Computed values

DFT (PBEsol) predicts that Cs<sub>2</sub>Cu<sub>2</sub>Cl<sub>2</sub>IBr in No. 38 (ε_[001] = +3%, uniaxial) has an E(ε) − E(0) of 1.282 meV/atom and an axial stress under uniaxial loading (tensile positive) of 0.448 GPa.